DFT results

the gas-phase reaction Mn(EtCp)2 + HF → Mn(EtCp)F + EtCpH
functional: r2SCAN-D4//PBE0-D3(BJ)
remark: not checked against measurements; a ground state's spin is unsure; the products need a change of spin; the barrier from the reactants' complex may be much higher
activation enthalpy at 298 K (one step, from separated reactants): 95.2 kJ/mol

gas-phase reaction IrF3 + H2 → IrHF2 + HF
functional: PBE0-D3(BJ)
remark: not checked against measurements; oxidative addition wasn't searched
activation enthalpy at 298 K (one step, from separated reactants): 1.4 kJ/mol
activation entropy at 298 K and 1 bar (one step, from separated reactants): -120 J/(mol K)

gas-phase reaction B(OiPr)3 + H2S → B(OiPr)2(SH) + iPrOH
functional: CCSD(T)//PBE0-D3(BJ)
remark: not checked against measurements; the barrier from the reactants' complex may be much higher
activation enthalpy at 298 K (one step, from separated reactants): 118.3 kJ/mol

gas-phase oxidative addition WCp2 + NH3 → WH(NH2)Cp2
functional: r2SCAN-D4//ωB97X-D3(BJ)
remark: the same calculation in ωB97M-V missed its lab check on activation energies; strong spin-orbit coupling is left out
activation enthalpy at 298 K (from separated reactants, singlet path): 21.1 kJ/mol

the gas-phase reaction TiCp(OMe)3 → TiCpH(OMe)2 + HCHO
functional: PBE0-D3(BJ)
remark: not checked against measurements
activation enthalpy at 298 K (one step): 220.4 kJ/mol
activation entropy at 298 K and 1 bar (one step): -22 J/(mol K)

gas-phase reaction Ga(iPr)3 + HF → Ga(iPr)2F + C3H8
functional: CCSD(T)//PBE0-D3(BJ)
remark: not checked against measurements; the barrier from the reactants' complex may be much higher
activation enthalpy at 298 K (one step, from separated reactants): 17.3 kJ/mol

the gas-phase reaction Te(OEt)2 → Te(OH)(OEt) + C2H4
functional: r2SCAN-D4//PBE0-D3(BJ)
remark: not checked against measurements
activation enthalpy at 298 K (one step): 217.8 kJ/mol

gas-phase reaction V(OEt)4 → VH(OEt)3 + MeCHO
functional: ωB97M(2)//PBE0-D3(BJ)
remark: not checked against measurements; the saddle lies below the separated products
activation enthalpy at 298 K (one step): 197.1 kJ/mol